Simulation summary

crystal  symmetry  system  theory  remark  result
In2BN2P  Imm2, no. 44  -  PBEsol0  -  calculated Eg 1.37 eV
P2Se  C2/m, no. 12  -  rVV10  -  volume per atom 24.2 A^3/atom
SrNaP  F-43m, no. 216  -  DD-PBE0  -  calculated minimum vertical band gap 2.693 eV
V2BiTaO10  Amm2, no. 38  -  PBEsol+U  -  volume per atom 15.8 A^3/atom
AgV4GaC2  P-6m2  -  PET-OMAD-S (machine-learned potential)  -  G_VRH 75.98 GPa; isotropic Young's modulus in the Voigt–Reuss–Hill (VRH) scheme 197.6 GPa; C11 283.8 GPa; C12 109.3 GPa; C13 108.0 GPa; C33 267.2 GPa
WInAlO6  P312, no. 149  -1% biaxial strain in the (10-10) plane  PET-OMat-S (machine-learned potential)  -  volume per atom 10.8 A^3/atom
Ga2FeMn  Fm-3m, no. 225  -  PET-OMat-S (machine-learned potential)  -  lowest zone-center optical phonon frequency (negative if imaginary) 162.0 cm-1
ε-Hf3N2  -  -  RPA@r2SCAN  -  ΔHf -1.50 eV per atom
VHf3CN3  I4mm, no. 107  -  PBEsol  not the ground state  bulk modulus 260 GPa
V2Pt3Zn  P4/mmm  -  PBEsol  -  volume per atom 13.9 A^3/atom
Ir2RhCu  I-4m2  -  r²SCAN  -  ρ_calc 16.98 g cm⁻³; nearest-neighbor distance averaged over all atoms 2.667 Å; unit-cell parameter a 3.772 Å; c-axis lattice parameter 7.576 Å; mean distance between the copper site and the 12 closest atoms 2.671 Å
KRbSe  P4/nmm, no. 129  -  PET-OMat-S (machine-learned potential)  -  G_VRH 6.34 GPa; isotropic Young's modulus in the Voigt–Reuss–Hill (VRH) scheme 16.51 GPa; C11 24.78 GPa; C12 3.88 GPa; C13 10.72 GPa; C33 27.41 GPa